compound, system, method, remark, result
polar orthorhombic (Pca21) Hf0.5Zr0.5O2 with Al on 6.25% of the cation sites and compensating vacancies on 1.56% of the O sites, "(111) film at 0% biaxial strain, one quasi-random Hf15Zr15Al2O63 cell, uniform polarization reversal through the tetragonal structure", r2SCAN+rVV10, the tetragonal structure is distorted, saddle-point volume per cation site 33.61 Å³; theoretical band gap Eg (at the transition state) 4.1 eV
polar orthorhombic (Pca21) ZrO₂ with Ni on 3.12% of the cation sites and compensating vacancies on 1.56% of the O sites, "stress-free, one quasi-random Zr31NiO63 cell, uniform polarization reversal with oxygen crossing the cation planes, through Pbcm", r2SCAN+rVV10, -, saddle-point volume per cation site 33.13 Å³; theoretical band gap Eg (at the transition state) 2.4 eV
monoclinic P21/c Hf₀.₅Zr₀.₅O₂ with 12.5% cation-site La doping and 3.12% of O sites vacant for charge compensation, "clamped to the polar phase's (001) plane at +2% biaxial strain, in its own lowest orientation, one quasi-random Hf14Zr14La4O62 cell", r2SCAN+rVV10, -, "V per cation 36.15 Å³; in-plane film stress, averaged over the two in-plane directions (tensile > 0) 0.2 GPa"
"tetragonal (P42/nmc) Hf0.5Zr0.5O2 with Gd on 12.5% of the cation sites, Ti on 6.25% of the cation sites and compensating vacancies on 3.12% of the O sites", "stress-free, one quasi-random Hf13Zr13Gd4Ti2O62 cell", r2SCAN+rVV10, "the tetragonal cell is distorted, and is tetragonal only on average", V per cation 33.90 Å³
Al-doped antipolar orthorhombic Pbca HfO₂ with 6.25% Al on the cation sites and 1.56% charge-compensating O vacancies on the O sites, "clamped to the polar phase's (001) plane at +2% biaxial strain, in its own lowest orientation, one quasi-random Hf30Al2O63 cell", r2SCAN+rVV10, -, "V per cation 33.27 Å³; in-plane film stress, averaged over the two in-plane directions (tensile > 0) 8.1 GPa"
Hf₀.₅Zr₀.₅O₂ in the polar orthorhombic Pca2_1 structure doped with Si at 3.12% of cation sites and containing uncompensated O vacancies at 1.56% of O sites, "stress-free, one quasi-random Zr16Hf15SiO63 cell, uniform polarization reversal with oxygen crossing the cation planes, through Pbcm", r2SCAN+rVV10, -, saddle-point volume per cation site 32.80 Å³; theoretical band gap Eg (at the transition state) 3.1 eV
"tetragonal (P42/nmc) HfO2 with Gd on 6.25% of the cation sites, Si on 3.12% of the cation sites and compensating vacancies on 1.56% of the O sites", "stress-free, one quasi-random Hf29Gd2SiO63 cell", r2SCAN+rVV10, "the tetragonal cell is distorted, and is tetragonal only on average; the atoms moved further after the cell was relaxed, which leaves some stress", V per cation 33.15 Å³
"(Ca, Zr)-codoped w-AlN with Ca on 16.7% and Zr on 16.7% of cation sites", "(0001) film at -2% biaxial strain, one quasi-random Al32Ca8Zr8N48 cell", r2SCAN+rVV10, -, "V per cation 23.87 Å³; lattice parameter ratio c/a 1.621; average internal parameter u 0.3810; in-plane film stress, averaged over the two in-plane directions (tensile > 0) -5.7 GPa"